Calculated properties

When Ir4Bi4TeS3 in R3 is calculated with MS2 (remark: doubtful: it includes the strain energy of another functional's geometry), the formation energy referenced to the P213 phases of IrBiTe and IrBiS is 43.23 meV/atom.